{"compound": "SrBa₃O₃", "space_group": "R3m", "method": "r2SCAN", "compression modulus [GPa]": 37}
{"compound": "PtRb₄As₂", "space_group": "R3̄m", "method": "PBEsol", "compression modulus [GPa]": 15}